We ran DFT-r2SCAN on interstitial oxygen (O_i) diffusion in TiSi2 (titanium disilicide) (space group #63) (remark: not checked against measurements; reaching this path from the most stable site may cost more) and found that its classical (010) in-plane migration barrier (no ZPE) is 0.76 eV and its ZPE-corrected diffusion barrier in the (010) plane is 0.73 eV.